According to r2SCAN with the gap of HSE06, with independent particles, strontium bismuth titanate (Cmc2$_{1}$, orthorhombic) has a k (film, λ = 532 nm) of 0.00 and a n$_{film}$(532 nm) of 2.40.